Calculated properties

crystal  symmetry  theory  result  lab value
Tl2PtTiS4  I4/mcm  DFT-PBE  magnetization M 0.0 μ_B/atom  -
stannite-type copper zinc germanium sulfide  -  DFT-HSE06  calculated minimum direct band gap 1.71 eV; theoretical density 4.32 g/cm3; energy relative to competing phases 6 meV atom⁻¹  band gap 2.25 eV (stannite, 300 K, direct), density 4.354 g/cm³ (stannite, 300 K, X-ray)